Within DFT-PBEsol, tetragonal ordered Ga$_{0.5}$Al$_{0.5}$P [P$\bar{4}$m2] (on the lattice of GaAlAs2) is found to have an average nearest-neighbor distance of 2.455 Å and an average of the 4 shortest interatomic distances from the P site of 2.456 Å.
Within DFT-PBEsol, tetragonal CuInS$_{2}$ (copper indium sulfide) [I$\bar{4}$2d] (on the lattice of CuGaS2) is found to have an average nearest-neighbor distance of 2.232 Å and an average of the 4 shortest interatomic distances from the In site of 2.397 Å.
rhombohedral ordered Mg$_{0.5}$Zn$_{0.5}$O [R$\bar{3}$m] (-2.4% uniaxial strain along [1-100], other dimensions held) was studied in DFT-PBEsol, where its average nearest-neighbor distance equals 2.078 Å, its shortest O–neighbor distance in the first coordination shell equals 2.069 Å and its maximum first-shell O–neighbour separation r$_{max}$ equals 2.136 Å.
Within rev-vdW-DF2, trigonal MoS$_{2}$Se$_{6}$Ti$_{3}$ [P3m1] (on the lattice of W3MoS2Se6) is found to have an average nearest-neighbor distance of 2.490 Å and an average of the 6 shortest interatomic distances from the Ti site of 2.509 Å.
Within DFT-PBE, orthorhombic AlLaRu [Imma] (+2.25% biaxial strain in the (001) plane, other dimensions held) is found to have an average nearest-neighbor distance of 2.771 Å, a shortest La–neighbor distance in the first coordination shell of 2.805 Å and a maximum first-shell La–neighbour separation r$_{max}$ of 2.805 Å.
orthorhombic ordered Zr$_{0.5}$Ti$_{0.5}$Si$_{2}$ [F222] (+4.5% shear strain between [100] and [010]) was studied in DFT-PBEsol, where its average nearest-neighbor distance equals 2.581 Å, its shortest Si–neighbor distance in the first coordination shell equals 2.565 Å and its maximum first-shell Si–neighbour separation r$_{max}$ equals 3.320 Å.
Within DFT-PBE, cubic Fe$_{3}$N$_{4}$ [Fd$\bar{3}$m] (on the lattice of Fe3O4) is found to have an average nearest-neighbor distance of 1.973 Å and an average of the 4 shortest interatomic distances from the N site of 2.005 Å.
orthorhombic ordered Zr$_{0.5}$Ti$_{0.5}$Si [Pmc2$_{1}$] (+2% uniaxial strain along [100], other dimensions held) was studied in DFT (LDA), where its average nearest-neighbor distance equals 2.537 Å, its shortest Zr–neighbor distance in the first coordination shell equals 2.624 Å and its maximum first-shell Zr–neighbour separation r$_{max}$ equals 2.840 Å.
Within DFT (LDA), w-BN [P63mc] (+2% uniaxial strain along [1-100], other dimensions held) is found to have an average nearest-neighbor distance of 1.559 Å, a shortest N–neighbor distance in the first coordination shell of 1.559 Å and a maximum first-shell N–neighbour separation r$_{max}$ of 1.575 Å.
rhombohedral Nb$_{4}$W$_{3}$ [R$\bar{3}$m] (on the lattice of W3Mo4) was studied in DFT-PBEsol, where its average nearest-neighbor distance equals 2.666 Å and its average of the 12 shortest interatomic distances from the Nb site equals 2.843 Å.
monoclinic NbS$_{4}$W [Cm] (+1.8% shear strain between [001] and [010]) was studied in PBE+D3(BJ), where its average nearest-neighbor distance equals 2.414 Å, its shortest S–neighbor distance in the first coordination shell equals 2.406 Å and its maximum first-shell S–neighbour separation r$_{max}$ equals 2.464 Å.
Within DFT-PBEsol, a two-dimensional (2D) nanosheet of S$_{5}$SeTi$_{3}$ is found to have an average nearest-neighbor distance of 2.411 Å, a thickness between the outermost atoms of 3.020 Å, a unit cell dimension a of 5.825 Å and an average of the 6 shortest interatomic distances from the Ti site of 2.424 Å.